Computed values

BaZnGa (P63/mmc), on the lattice of SrZnGa
functional: PBEsol
N(E) within ~0.2 eV of E_F: 0.972 states/eV per atom
Drude ħω_p (rms average over x, y and z): 3.643 eV
intraband plasma energy for polarisation parallel to the basal plane: 3.419 eV
ω_p ∥ c: 4.053 eV
directionally averaged resistivity–mean free path product: 15.06 10⁻¹⁶ Ω m²
product of resistivity and electron mean free path in the ab plane: 18.70 10⁻¹⁶ Ω m²

Pb3HgSnTe5 (R3m)
functional: PET-OMAD-S (machine-learned potential)
ΔE_f: -0.28 eV atom⁻¹